{"compound": "rock-salt PbS", "system": "Sb_S defect, 6.25% Sb", "method": "B3PW91", "net spin moment of the cell [μB]": 1, "largest spin moment on one atom [μB]": 0.290}
{"compound": "CaFeGaO4", "space_group": "No. 63", "system": "Co_Fe defect, 1 in 6", "method": "DFT (r2SCAN)", "net spin moment of the cell [μB]": 1, "largest spin moment on one atom [μB]": 3.830}
{"compound": "Mg3V2O8", "space_group": "Cmce", "system": "Ru substituting for V, 1 in 4", "method": "DFT-PBEsol", "net spin moment of the cell [μB]": 1, "largest spin moment on one atom [μB]": 0.465}
{"compound": "BaLaNO", "space_group": "No. 29", "system": "N_i^{0} defect, 32-atom cell", "method": "PBEsol+D3(BJ)", "net spin moment of the cell [μB]": 1, "largest spin moment on one atom [μB]": 0.358}